First-principles data

At the HSE06 on r²SCAN geometries level, an O atom (bonded to 3 Ga; 2.79 Å from the defect) at an O vacancy holding one H (charge +1; as H on metal; the missing O was bonded to 3 Ga; nearest metals Ga at 1.9 Å, Ga at 1.9 Å, Ga at 2.2 Å, Ga at 3.2 Å and Ga at 3.4 Å) in amorphous-phase Ga2O3 (remark: such values missed their lab check; a learned potential made the glass) shows a quadrupole coupling C_Q of ¹⁷O of 6.17 MHz.
According to HSE06 on r²SCAN geometries, an O atom (bonded to 3 In; 3.38 Å from the defect) at an O vacancy with one H 3.0 Å away (charge -1; as H on metal; the missing O was bonded to 2 In and 1 Zn; the metals nearest to the vacant site are In at 1.4 Å, In at 2.4 Å, Zn at 2.6 Å, Ga at 3.1 Å and In at 3.7 Å) in amorphous InGaZnO4 with a low mass density of 4.75 g cm⁻³ (remark: such values missed their lab check; a learned potential made the glass; metals trap two of the electrons, and in HSE06 such forms are almost never as stable as charge +1) has a quadrupole coupling C_Q of ¹⁷O of 6.03 MHz.
According to HSE06 on r²SCAN geometries, an O atom (bonded to 3 In; 3.18 Å from the defect) at an O vacancy holding one H (charge -1; as H on metal; the missing O was bonded to 2 In and 2 Ga; nearest metals Ga at 1.6 Å, Ga at 1.7 Å, In at 2.5 Å, In at 2.9 Å and In at 3.5 Å) in a-InGaZnO (In:Ga:Zn = 3:2:1) (remark: such values missed their lab check; a learned potential made the glass; metals trap two of the electrons, and in HSE06 such forms are almost never as stable as charge +1; includes a lasting rearrangement of the glass) has a quadrupole coupling C_Q of ¹⁷O of 5.41 MHz.
According to HSE06 on r²SCAN geometries, an O atom (bonded to 2 Ga and 1 Zn; 2.56 Å from the defect) at an O vacancy (charge 0; the missing O was bonded to 3 Ga; nearest metals Ga at 1.4 Å, Ga at 1.9 Å, Ga at 2.7 Å, Zn at 3.2 Å and Ga at 3.5 Å) in amorphous Ga-Zn oxide (Ga:Zn = 2:1) (remark: such values missed their lab check; a learned potential made the glass; the sign means little, as η is near 1) has a quadrupole coupling C_Q of ¹⁷O of 4.72 MHz.
According to r2SCAN, an O atom (bonded to 1 In and 2 Zn; 3.41 Å from the defect) at interstitial H (charge -1; as H on metal; nearest metals In at 1.9 Å, In at 2.0 Å, Zn at 2.3 Å, Zn at 2.8 Å and In at 3.2 Å) in amorphous In-Ga-Zn oxide (In:Ga:Zn = 3:1:2) (remark: such values missed their lab check; a learned potential made the glass; usually not the lowest form at this charge) has a quadrupole coupling C_Q of ¹⁷O of 3.25 MHz and a field-gradient asymmetry η of 0.55.
According to HSE06 on r²SCAN geometries, an O atom (bonded to 1 Ga and 3 Zn; 2.93 Å from the defect) at interstitial H (charge -1; as H on metal; nearest metals Ga at 1.6 Å, Ga at 2.4 Å, Zn at 3.0 Å, Zn at 3.2 Å and Zn at 3.3 Å) in amorphous ternary oxide containing gallium and zinc in a mole ratio of 1 to 2 (remark: such values missed their lab check; a learned potential made the glass; usually not the lowest form at this charge; includes a lasting rearrangement of the glass) has a quadrupole coupling C_Q of ¹⁷O of -1.40 MHz.
According to HSE06 on r²SCAN geometries, an O atom (neighbours Ga at 1.81 Å (which has 4 O), Ga at 1.86 Å (4 O); 3.0 Å from the defect) at interstitial H (charge -1; as H on metal; nearest metals In at 1.8 Å, Zn at 1.9 Å, Ga at 2.3 Å, In at 2.6 Å and In at 3.5 Å) in a-InGaZnO (In:Ga:Zn = 2:3:1) (remark: such values missed their lab check; a learned potential made the glass; usually not the lowest form at this charge; includes a lasting rearrangement of the glass) has a quadrupole coupling C_Q of ¹⁷O of -4.41 MHz and a field-gradient asymmetry η of 0.83.
According to LAK on r²SCAN geometries, an O atom (neighbours Ga at 1.83 Å (which has 4 O), Zn at 1.97 Å (5 O), In at 2.05 Å (5 O); 3.6 Å from the defect) at an O vacancy (charge 0; the missing O was bonded to 2 Ga and 2 Zn; nearest metals Ga at 1.3 Å, Zn at 1.8 Å, Zn at 2.0 Å, Ga at 2.4 Å and Ga at 3.2 Å) in a-InGaZnO (In:Ga:Zn = 1:2:1) (remark: such values missed their lab check; a learned potential made the glass; includes a lasting rearrangement of the glass) has a quadrupole coupling C_Q of ¹⁷O of 3.83 MHz and a field-gradient asymmetry η of 0.52.
According to LAK on r²SCAN geometries, an O atom (bonded to 2 Ga at 1.81 to 1.83 Å) (the higher in coupling of 2 such) in amorphous ternary oxide containing indium and gallium in a mole ratio of 1 to 5 (non-defective cell, melt-quench realization 6) (remark: such values missed their lab check; a learned potential made the glass) has a quadrupole coupling C_Q of ¹⁷O of 5.37 MHz.
At the r2SCAN level, an O atom (bonded to 2 In and 1 Zn; 3.11 Å from the defect) at an O vacancy holding one H (charge -1; as H on metal; the missing O was bonded to 4 Zn; nearest metals Zn at 1.7 Å, Zn at 1.7 Å, Zn at 1.9 Å, Zn at 2.3 Å and Zn at 3.2 Å) in amorphous ternary oxide containing indium and zinc in a mole ratio of 1 to 2 (remark: such values missed their lab check; a learned potential made the glass; it may ionize in a larger cell; metals trap two of the electrons, and in HSE06 such forms are almost never as stable as charge +1) shows a quadrupole coupling C_Q of ¹⁷O of 5.21 MHz and a field-gradient asymmetry η of 0.25.
At the r²SCAN with semicore states level, an O atom (bonded to 2 Ga and 1 Zn at 1.81 to 2.02 Å) in amorphous Ga-Zn oxide (Ga:Zn = 5:1) (defect-free, quenched sample 5) (remark: such values missed their lab check; a learned potential made the glass) shows a quadrupole coupling C_Q of ¹⁷O of 5.31 MHz.
At the r2SCAN level, an O atom (bonded to 1 Ga and 3 Zn; 2.66 Å from the defect) at an O vacancy holding two H (charge 0; as two H on metals; the missing O was bonded to 1 Ga and 3 Zn; nearest metals Ga at 1.6 Å, Zn at 2.1 Å, Zn at 2.2 Å, Zn at 3.0 Å and Zn at 3.5 Å) in amorphous Ga-Zn oxide (Ga:Zn = 1:5) (remark: such values missed their lab check; a learned potential made the glass; includes a lasting rearrangement of the glass) shows a quadrupole coupling C_Q of ¹⁷O of -2.50 MHz and a field-gradient asymmetry η of 0.52.
According to LAK on r²SCAN geometries, an O atom (bonded to 1 In and 3 Zn; 3.92 Å from the defect) at interstitial H (charge -1; as a hydroxyl; nearest metals Zn at 2.4 Å, In at 2.5 Å, Zn at 2.6 Å, Zn at 3.0 Å and In at 3.0 Å) in a-InGaZnO (In:Ga:Zn = 2:1:2) (remark: such values missed their lab check; a learned potential made the glass; it may ionize in a larger cell; metals trap two of the electrons, and in HSE06 such forms are almost never as stable as charge +1; includes a lasting rearrangement of the glass) has a quadrupole coupling C_Q of ¹⁷O of -1.08 MHz.
According to r2SCAN, an O atom (bonded to 3 In and 1 Ga; 3.47 Å from the defect) at an O vacancy (charge 0; the missing O was bonded to 1 In and 2 Ga; nearest metals Ga at 1.2 Å, In at 2.2 Å, Ga at 2.6 Å, Ga at 2.8 Å and Ga at 3.5 Å) in amorphous ternary oxide containing indium and gallium in a mole ratio of 1 to 2 (remark: such values missed their lab check; a learned potential made the glass) has a quadrupole coupling C_Q of ¹⁷O of 2.14 MHz and a field-gradient asymmetry η of 0.62.
At the HSE06 on r²SCAN geometries level, an O atom (bonded to 4 In; 3.85 Å from the defect) at an O vacancy (charge 0; the missing O was bonded to 2 In and 2 Zn; nearest metals In at 1.6 Å, Zn at 1.9 Å, In at 2.2 Å, Zn at 2.7 Å and In at 3.8 Å) in amorphous ternary oxide containing indium and zinc in a mole ratio of 5 to 1 (remark: such values missed their lab check; a learned potential made the glass; it may ionize in a larger cell) shows a quadrupole coupling C_Q of ¹⁷O of 2.36 MHz.
According to r2SCAN, an O atom (bonded to 2 Ga and 1 Zn; 3.86 Å from the defect) at an O vacancy (charge +2; the missing O was bonded to 4 Zn; nearest metals Zn at 2.4 Å, Zn at 2.8 Å, Zn at 3.0 Å, Zn at 3.1 Å and Ga at 3.6 Å) in a-InGaZnO (In:Ga:Zn = 1:3:6) (remark: such values missed their lab check; a learned potential made the glass; includes a lasting rearrangement of the glass) has a quadrupole coupling C_Q of ¹⁷O of -5.23 MHz and a field-gradient asymmetry η of 0.70.
At the HSE06 on r²SCAN geometries level, an O atom (of a hydroxyl; neighbours In at 2.15 Å (which has 5 O), In at 2.34 Å (6 O), In at 2.37 Å (6 O); H at 0.975 Å; 0.98 Å from the defect) at interstitial H (charge -1; as a hydroxyl; nearest metals In at 2.5 Å, In at 2.5 Å, In at 2.8 Å, In at 3.0 Å and In at 3.3 Å) in amorphous In-Ga oxide (In:Ga = 3:1) (remark: such values missed their lab check; a learned potential made the glass; it may ionize in a larger cell; metals trap two of the electrons, and in HSE06 such forms are almost never as stable as charge +1; includes a lasting rearrangement of the glass) shows a quadrupole coupling C_Q of ¹⁷O of -5.59 MHz and a field-gradient asymmetry η of 0.44.
According to LAK on r²SCAN geometries, an O atom (bonded to 2 In and 2 Ga at 1.89 to 2.27 Å) in amorphous ternary oxide containing indium and gallium in a mole ratio of 2 to 1 (non-defective cell, melt-quench realization 3) (remark: such values missed their lab check; a learned potential made the glass; the sign means little, as η is near 1) has a quadrupole coupling C_Q of ¹⁷O of 3.04 MHz.
At the LAK on r²SCAN geometries level, an O atom (bonded to 1 Ga and 2 Zn at 1.80 to 1.94 Å) in amorphous ternary oxide containing gallium and zinc in a mole ratio of 1 to 1 (non-defective cell, melt-quench realization 3) (remark: such values missed their lab check; a learned potential made the glass) shows a quadrupole coupling C_Q of ¹⁷O of 4.86 MHz.
According to HSE06 on r²SCAN geometries, an O atom (bonded to 3 In and 1 Zn; 2.95 Å from the defect) at an O vacancy (charge 0; the missing O was bonded to 3 In and 1 Zn; nearest metals In at 1.6 Å, In at 2.1 Å, In at 2.4 Å, Zn at 2.7 Å and In at 3.7 Å) in amorphous ternary oxide containing indium and zinc in a mole ratio of 2 to 1 (remark: such values missed their lab check; a learned potential made the glass; it may ionize in a larger cell) has a quadrupole coupling C_Q of ¹⁷O of -1.32 MHz.
At the r2SCAN level, an O atom (bonded to 3 In and 1 Zn; 3.95 Å from the defect) at an O vacancy holding two H (charge +2; as one H on metal and a hydroxyl; the missing O was bonded to 4 Zn; nearest metals Zn at 1.9 Å, Zn at 1.9 Å, Zn at 2.0 Å, Zn at 2.0 Å and Ga at 3.6 Å) in a-InGaZnO (In:Ga:Zn = 5:1:6) (remark: such values missed their lab check; a learned potential made the glass) shows a quadrupole coupling C_Q of ¹⁷O of 1.93 MHz and a field-gradient asymmetry η of 0.78.
At the HSE06 on r²SCAN geometries level, an O atom (bonded to 3 Ga and 1 Zn; to 3 Ga and 2 Zn without the defect; 3.64 Å from the defect) at an O vacancy holding one H (charge -1; as H on metal; the missing O was bonded to 1 In, 2 Ga and 1 Zn; nearest metals Ga at 1.7 Å, Zn at 2.1 Å, In at 2.3 Å, Ga at 2.6 Å and Ga at 3.4 Å) in amorphous In-Ga-Zn oxide (In:Ga:Zn = 1:4:1) (remark: such values missed their lab check; a learned potential made the glass; metals trap two of the electrons, and in HSE06 such forms are almost never as stable as charge +1; includes a lasting rearrangement of the glass) shows a quadrupole coupling C_Q of ¹⁷O of 3.10 MHz.
According to LAK on r²SCAN geometries, an O atom (bonded to 2 Ga and 1 Zn at 1.81 to 1.94 Å) in a-InGaZnO (In:Ga:Zn = 1:3:2) (non-defective cell, melt-quench realization 8) (remark: such values missed their lab check; a learned potential made the glass) has a quadrupole coupling C_Q of ¹⁷O of 5.26 MHz.
At the LAK on r²SCAN geometries level, an O atom (bonded to 1 Ga and 2 Zn; 3.51 Å from the defect) at an O vacancy (charge 0; the missing O was bonded to 1 In, 1 Ga and 2 Zn; nearest metals Zn at 1.8 Å, In at 1.9 Å, Zn at 1.9 Å, Ga at 2.5 Å and Zn at 3.4 Å) in a-InGaZnO (In:Ga:Zn = 1:1:2) (remark: such values missed their lab check; a learned potential made the glass) shows a quadrupole coupling C_Q of ¹⁷O of 4.01 MHz.